r²SCAN, from the Fermi surface gives CaNbO3 (Imma) a mean intraband plasma frequency of 4.17 eV.
r²SCAN, from the Fermi surface predicts that LaNb4O6 (P4/mmm) has a mean intraband plasma frequency of 3.23 eV.
r²SCAN, from the Fermi surface predicts that Ni3B (Pnma) has a mean intraband plasma frequency of 3.49 eV.
r²SCAN, from the Fermi surface gives epsilon-HfH2 (I4/mmm) a mean intraband plasma frequency of 4.10 eV.
r²SCAN+rVV10, from the Fermi surface gives SbTe2 (P-3m1) a mean intraband plasma frequency of 5.04 eV.
r²SCAN+rVV10, from the Fermi surface predicts that LuY2IrI3 (P21/m) has a mean intraband plasma frequency of 1.62 eV.
r²SCAN, from the Fermi surface gives Ti3Rh5 (Pbam) a mean intraband plasma frequency of 3.06 eV.
r²SCAN+rVV10, from the Fermi surface gives NdAgSb2 (P4/nmm) a mean intraband plasma frequency of 4.61 eV.
r²SCAN, from the Fermi surface gives Sc3Ru3GeAs2 (P-62m) a mean intraband plasma frequency of 3.69 eV.
r²SCAN, from the Fermi surface gives Zr3In4 (P4/mbm) a mean intraband plasma frequency of 2.32 eV.
r²SCAN+rVV10, from the Fermi surface gives Zr3AuN (I4/mcm) a mean intraband plasma frequency of 2.78 eV.
r²SCAN, from the Fermi surface predicts that TaNiPt2 (P21) has a mean intraband plasma frequency of 2.53 eV.
r²SCAN, from the Fermi surface gives D019 Fe3Ge (P63/mmc) a mean intraband plasma frequency of 4.88 eV.
r²SCAN, from the Fermi surface gives KIr2P2 (I4/mmm) a mean intraband plasma frequency of 3.54 eV.
r²SCAN, from the Fermi surface gives V6CoGa4 (P4/mmm) a mean intraband plasma frequency of 3.36 eV.
PBE, from the Fermi surface gives NaMoN2 (P63/mmc) a mean intraband plasma frequency of 3.85 eV.
r²SCAN, from the Fermi surface predicts that Ba4Pd3Si2P3 (R3) has a mean intraband plasma frequency of 1.67 eV.
r²SCAN+rVV10, from the Fermi surface gives NaBiNb2S4 (R-3m) a mean intraband plasma frequency of 3.89 eV.
r²SCAN+rVV10, from the Fermi surface gives TaNb2Te2 (I4/mmm) a mean intraband plasma frequency of 4.11 eV.
r²SCAN+rVV10, from the Fermi surface predicts that ZrSiTe (P4/nmm) has a mean intraband plasma frequency of 3.42 eV.
r²SCAN, from the Fermi surface gives Ru3Rh3Ge8 (I-4) a mean intraband plasma frequency of 1.85 eV.
PBEsol, from the Fermi surface predicts that Ba3Pd2Bi2S (P63/mmc) has a mean intraband plasma frequency of 3.34 eV.
r²SCAN, from the Fermi surface gives TiRh (P4/mmm) a mean intraband plasma frequency of 5.29 eV.
r²SCAN, from the Fermi surface predicts that YIr (Pnma) has a mean intraband plasma frequency of 1.91 eV.